When L11 PtCo (space group R-3m) (spins antiparallel between neighbouring (10-11) planes) is calculated with DFT-PBE (remark: doubtful: it includes the strain energy of another functional's geometry), the energy relative to the ferromagnetic start is 203.9 meV per Co atom.
We ran DFT (LDA) on AgCo (space group P3m1) (spins antiparallel between neighbouring (11-20) planes) (remark: doubtful: it includes the strain energy of another functional's geometry) and found that its energy relative to the ferromagnetic start is 213.6 meV per Co atom.
We ran DFT (LDA) on SnZnCo2 (space group P4/mmm) (spins antiparallel between neighbouring (110) planes) (remark: doubtful: it includes the strain energy of another functional's geometry) and found that its energy relative to the ferromagnetic start is -1.59 meV per Co atom.
We ran DFT-PBEsol on AlAg2Co (space group P3m1) (spins antiparallel between neighbouring (10-10) planes) (remark: doubtful: it includes the strain energy of another functional's geometry) and found that its energy relative to the ferromagnetic start is 54.84 meV per Co atom.
When ThCr2Si2-type Co2BaAs2 (spins antiparallel between neighbouring (100) planes) is calculated with DFT (LDA) (remark: doubtful: it includes the strain energy of another functional's geometry), the energy relative to the ferromagnetic start is -13.07 meV per Co atom.
When ordered Co2Si0.75Ge0.25 (space group Pm) (non-spin-polarized) is calculated with DFT-r2SCAN (remark: doubtful: it includes the strain energy of another functional's geometry), the energy relative to the ferromagnetic start is 59.97 meV per Co atom.
When cubic perovskite strontium cobaltite (space group Pm-3m) (spins antiparallel between neighbouring (001) planes) is calculated with AM05 (remark: doubtful: it includes the strain energy of another functional's geometry), the energy relative to the ferromagnetic start is 96.10 meV per Co atom.
When antiperovskite tetracobalt nitride (non-spin-polarized) is calculated with DFT-PBE (remark: doubtful: it includes the strain energy of another functional's geometry), the energy relative to the ferromagnetic start is 242.6 meV per Co atom.
We ran DFT-PBE on Co2AgPd (space group P2/m) (no spin) (remark: doubtful: it includes the strain energy of another functional's geometry) and found that its energy relative to the ferromagnetic start is 447.1 meV per Co atom.
When Al2AgCo (space group P4/mmm) (non-spin-polarized) is calculated with DFT-PBE (remark: doubtful: it includes the strain energy of another functional's geometry), the energy relative to the ferromagnetic start is 35.66 meV per Co atom.
When Co4LuB (space group P6/mmm) (non-spin-polarized) is calculated with DFT-PBE (remark: doubtful: it includes the strain energy of another functional's geometry), the energy relative to the ferromagnetic start is 56.46 meV per Co atom.
We ran DFT-r2SCAN on alpha-cobalt sulfate (non-spin-polarized) and found that its energy relative to the ferromagnetic start is 1651 meV per Co atom.
When Cs2CoSiO4 (space group Cmc21) (no spin) is calculated with PBE+U (remark: doubtful: it includes the strain energy of another functional's geometry), the energy relative to the ferromagnetic start is 3012 meV per Co atom.
We ran DFT-PBEsol on Co2Sr2O5 (space group P4/mmm) (non-spin-polarized) (remark: doubtful: it includes the strain energy of another functional's geometry) and found that its energy relative to the ferromagnetic start is 487.4 meV per Co atom.
When Co2OS (space group P-4m2) (no spin) is calculated with DFT-r2SCAN (remark: doubtful: it includes the strain energy of another functional's geometry), the energy relative to the ferromagnetic start is 105.9 meV per Co atom.